Computed values

[r2SCAN] CaY4S6 (Cmcm): mean Bader atomic volume of calcium = 14.0 Å^3, mean Bader atomic volume of yttrium = 14.9 Å^3, mean Bader atomic volume of sulfur = 29.6 Å^3
[r2SCAN+U+rVV10] monoclinic AgMn3I8 (C2/m, monoclinic): DOS at the Fermi level = 0.36 per eV per atom
[r2SCAN+U shifted to the HSE06 gap] trigonal Ba2YCo2F11 (P3_2, trigonal): long-wavelength refractive index = 1.54, electronic dielectric constant = 2.38, 589 nm refractive index = 1.55, long-wavelength birefringence = 0.002, double refraction for 589 nm light = 0.002, Abbe's number = 81
[r2SCAN+rVV10] orthorhombic Sn3Sb2Te (Fddd, orthorhombic): mean Bader atomic volume of tin = 25.4 Å^3, mean Bader atomic volume of antimony = 32.0 Å^3, mean Bader atomic volume of tellurium = 34.9 Å^3
[r2SCAN] monoclinic Na2InGaO4 (P2/m, monoclinic): Vzz at the In nucleus = 5.86 ×10²¹ V/m², electric field gradient asymmetry η at the indium nucleus = 0.63, In quadrupolar coupling constant CQ (absolute value) = 109 MHz, highest zero-field quadrupole resonance frequency of the In nuclei = 17.6 MHz, Vzz at the Ga nucleus = 2.80 ×10²¹ V/m², electric field gradient asymmetry η at the gallium nucleus = 0.56
[r2SCAN] orthorhombic Ti5FeRh6 (Immm, orthorhombic): intraband plasma frequency = 3.23 eV, root-mean-square Fermi velocity = 3.12 ×10⁵ m/s, ρ·λ = 16.7 ×10⁻¹⁶ Ω m², minimum plasma frequency = 2.65 eV, largest intraband plasma frequency = 3.90 eV, product of bulk resistivity and mean free path (ρ0λ) along the optimal axis = 11.0 ×10⁻¹⁶ Ω m²
[r2SCAN+rVV10] triclinic C12H11Br2NO2 (P-1, triclinic): nearest-neighbour bond length d(H–N) = 1.01 angstrom, nearest-neighbour bond length d(C–H) = 1.08 angstrom, nearest-neighbour bond length d(C–O) = 1.21 angstrom, nearest-neighbour bond length d(C–N) = 1.35 angstrom, smallest carbon–carbon separation d_min = 1.37 angstrom, nearest-neighbour bond length d(C–Br) = 1.90 angstrom
[r2SCAN] AgTi4(PO4)6 (P-1): mean Bader charge on silver atoms = 1.11 e, mean Bader charge on titanium atoms = 2.47 e, mean Bader charge on phosphorus atoms = 3.91 e, mean Bader charge on oxygen atoms = -1.44 e
[HSE06] rhombohedral Na4CaU3N8 (R-3m, rhombohedral): calculated band gap = 2.49 eV
[r2SCAN+U] CaMnO3 (P6322): maximum sphere-projected spin moment = 2.56 μB, mean spin-splitting energy over the uppermost 1 eV of the occupied bands = 0.016 eV, mean spin splitting ⟨ΔEs⟩ of the empty bands (lowest 1 eV) = 0.031 eV, altermagnetic stabilisation energy, min E_other − min EAM = 0.3 meV per magnetic atom; vs expt.: CaMnO3 (perovskite, Pnma): ordered moment 2.7 μB (for Mn, 97% of Mn as Mn4+)
[r2SCAN] orthorhombic SrCaSi2 (Pmc2_1, orthorhombic): modulus of elasticity in shear = 37.2 GPa, tensile modulus = 89.9 GPa, Poisson ratio (ν) = 0.21, volumetric mass density = 2.97 g cm⁻³, bulk modulus under hydrostatic loading = 50.6 GPa, universal anisotropy = 0.17
[r2SCAN+rVV10] Pb2AuI7 (P-1): Pb 6s orbital occupancy per atom = 2.0, DOS-weighted average of E − E_VBM over occupied Pb 6s states = -7.05 eV, Pb 6p orbital occupancy per atom = 1.6, Au 5d orbital occupancy per atom = 9.4, DOS-weighted average of E − E_VBM over occupied Au 5d states = -4.03 eV, I 5p orbital occupancy per atom = 5.2
[r2SCAN] rhombohedral MgNi6Al8 (R-3, rhombohedral): wavelength of the dip in reflectivity = 440 nm, R_min at the reflectivity dip = 37 %
[r2SCAN] cubic Y3CBi (Pm-3m, cubic): N(EF) with SOC = 0.59 per eV per atom
[r2SCAN+U+rVV10] monoclinic Cd5Mn3Cl16 (Cm, monoclinic): Cd 4d orbital occupancy per atom = 10, DOS-weighted average of E − E_VBM over occupied Cd 4d states = -7.19 eV, Mn 3d orbital occupancy per atom = 5.2, DOS-weighted average of E − E_VBM over occupied Mn 3d states = -2.70 eV, Cl 3p orbital occupancy per atom = 5.6, DOS-weighted average of E − E_VBM over occupied Cl 3p states = -2.24 eV
[r2SCAN + spin-orbit coupling] rhombohedral Li3Y3SnS8 (R-3m, rhombohedral): r²SCAN energy gap with spin-orbit interaction = 1.13 eV